| compound | case | theory | remark | C_Q(¹⁷O) [MHz] |
|---|---|---|---|---|
| low-density non-crystalline InGaZnO4 (mass density 4.75 g/cm³) | O atom (bonded to 1 Ga and 2 Zn at 1.79 to 1.92 Å), melt-quench model no. 4, without defects | HSE06 on r²SCAN geometries | such values missed their lab check; a learned potential made the glass | -4.95 |